First-principles data

A neutral Ag vacancy (next to 4 Ag, 8 Ba and 2 Pd) in Ba6PdAg5 [C2/m] (36-atom cell, from the pure elements) was studied in HSE06 (remark: doubtful: it includes the strain energy of another functional's geometry), where its ΔE_f equals 0.4 eV.

Within HSE06, a neutral Cl-on-Zr antisite defect in a sheet of ZrCl (36-atom host supercell) (remark: doubtful) is found to have a work function φ of 4.5 eV.

Within HSE06, the neutral Au self-interstitial in MnAu₁₄Ge [Amm2, no. 38] (32-atom host supercell) is found to have an average DOS within approximately ±0.4 eV of the Fermi level of 0.253 states/eV per atom, a degree of spin polarisation around E_F of 0.47 %, a total magnetic moment per cell of 9.078 μ_B and a max. atomic spin moment m_s of 4.493 μ_B.

A neutral Bi monovacancy in Li₄SrBi₂ [R3̄m, no. 166] (49-atom host supercell) was studied in r2SCAN+rVV10 (remark: doubtful), where its total magnetic moment per cell equals 0.250 μ_B and its max. atomic spin moment m_s equals 0.011 μ_B.

LiFeSn₂O₆ [C2/c, no. 15] was studied in r2SCAN+rVV10 (remark: not the ground state), where its max. atomic spin moment m_s equals 4.033 μ_B.

HfTi₂C₂N(112̄0) [P3m1, no. 156] (thickness t = 4.7 Å) was studied in r2SCAN, where its average DOS within approximately ±0.2 eV of the Fermi level equals 0.419 states/eV per atom.

Within r2SCAN+SOC, Al5BN3As3 [P3m1] is found to have an average DOS within approximately ±0.4 eV of the Fermi level of 0.073 states/eV per atom.

Within r2SCAN, Fe₆Ni₈AlGa [Cmmm, no. 65] is found to have a magnetization M of 1.4 Bohr magnetons per atom.

Within HSE06+D3, a two-dimensional (2D) nanosheet of PbMnBr₄ [P2/m, no. 10] (1L nanosheet) is found to have an E_vac − E_CBM of 3.3 eV.

ScZr₂Rh₄Zn(112̄0) [R3̄m, no. 166] (thickness t = 4.5 Å) was studied in PBEsol, where its average DOS within approximately ±0.2 eV of the Fermi level equals 0.500 states/eV per atom.

Within r2SCAN+SOC, a neutral Sr monovacancy (site 1 of 2) in LiSr₃Ru₂O₉ [P3̄, no. 147] (pure-element reservoirs, 45-atom supercell) (remark: doubtful: it includes the strain energy of another functional's geometry) is found to have a ΔE_f of 7.4 eV.

Rb₂ZrCl₂I₄(001) [C2/m, no. 12] (thickness t = 19.2 Å) was studied in PBEsol, where its E_vac − E_CBM equals 3.6 eV.